First-principles data

Calculations on tetragonal MnGa2 (P4/mmm, No. 123) with DFT (PBEsol) yield a density of 7.02 g/cm³, an energy above competing phases of -4 meV/atom and a states at Fermi level of 0.46 per eV per atom.